With DFT-r2SCAN, we obtain for Au$_2$TaAl (P4mm, #99) a mean Bader basin volume V$_{Bader}$ of Au of 20.3 Å3, a mean Bader basin volume V$_{Bader}$ of Ta of 17.5 Å3 and a mean Bader basin volume V$_{Bader}$ of Al of 8.9 Å3.
Calculations on orthorhombic langbeinite-type dithallium dicadmium sulfate with DFT-r2SCAN yield a mean Bader basin volume V$_{Bader}$ of Tl of 28.5 Å3, a mean Bader basin volume V$_{Bader}$ of Cd of 14.4 Å3, a mean Bader basin volume V$_{Bader}$ of S of 3.5 Å3 and a mean Bader basin volume V$_{Bader}$ of O of 15.3 Å3.